Within r²SCAN, Au11 Ca1 In1 (C2/m) is found to have a field gradient Vzz (Ca) of 0.32 ×10²¹ V/m², a field gradient's asymmetry (Ca) of 0.43, a quadrupole coupling size (Ca) of 0.311 MHz, a highest NQR line (Ca) of 0.065 MHz, a field gradient Vzz (In) of -9.55 ×10²¹ V/m² and a field gradient's asymmetry (In) of 0.05. Within r²SCAN, B2 Ba3 Pd7 (R3̄m) is found to have a field gradient Vzz (B) of -0.39 ×10²¹ V/m², a field gradient's asymmetry (B) of 0.00, a quadrupole coupling size (B) of 0.383 MHz and a highest NQR line (B) of 0.191 MHz. Ti3VPd (Ima2) was studied in r²SCAN, where its field gradient Vzz (V) equals 6.43 ×10²¹ V/m², its field gradient's asymmetry (V) equals 0.05, its quadrupole coupling size (V) equals 8.09 MHz, its highest NQR line (V) equals 1.73 MHz, its field gradient Vzz (Pd) equals 5.21 ×10²¹ V/m² and its field gradient's asymmetry (Pd) equals 0.68. Within r²SCAN, CuAg2In2 (C2/c) is found to have a field gradient Vzz (In) of -8.48 ×10²¹ V/m², a field gradient's asymmetry (In) of 0.65, a quadrupole coupling size (In) of 158 MHz and a highest NQR line (In) of 25.4 MHz.